1. cristobalite-type PNO (space group I2₁2₁2₁), neutral V_N, 48-atom supercell, referenced to the pure elements: HSE formation energy 3.2 eV